Calculations on the etch step (*Si)3Si(CH3) + HF(g) + H2O(g) → (*Si)2SiF(CH3) + *SiH + H2O(g) (HF breaking the Si-Si back bond, with H2O as the proton's relay) on (111) face of silicon with all top-layer atoms singly terminated by CH3 (1.15 nm² cell) with RPBE//r²SCAN+rVV10 (remark: r2SCAN+rVV10 missed its lab check on barriers) yield an activation energy from the adsorbed state of 4.01 eV, a ΔE‡ measured from the separated reactants of 3.73 eV and a reverse barrier height measured from the adsorbed product state of 2.91 eV.

Calculations on an oxygen–aluminum divacancy in θ-aluminum(III) oxide (charge 0, spin 1/2, on the Al site with 4 O at a mean 1.77 Å and the O site with 3 Al at a mean 1.83 Å, about Cs symmetry, nucleus: Al with 4 O at 1.75 to 1.81 Å, 3.13 Å from the atom with the most spin, mean of 2 alike) with HSE06 (remark: the isotropic part lacks core polarization) yield a ²⁷Al principal hyperfine constant Aii (smallest in magnitude) of 0.11 MHz, a ²⁷Al principal hyperfine constant Aii (middle in magnitude) of -1.60 MHz and a principal ²⁷Al hyperfine coupling of largest magnitude of -1.65 MHz.

With HSE06-D3//r²SCAN+rVV10, we obtain for Ta(NMe2)5 adsorbed on a free monolayer of MoS2, with one top S in 16 missing (coverage 0.72 per nm², intact) (remark: not checked against measurements; the gap nearly closes, so it's sensitive to the cell and method) a ΔE_ads (negative means binding) of -1.21 eV.

With rev-vdW-DF2, we obtain for atomic zinc adsorbed on iridium (111) with zinc preadsorbed at 15.5 atoms/nm² (1.03 nm² cell) (remark: this method missed its lab check on clean surfaces) a binding energy to the surface (negative if bound) of -0.41 eV and a change in E_ads with respect to the pristine surface (positive = less strongly bound) of 1.33 eV.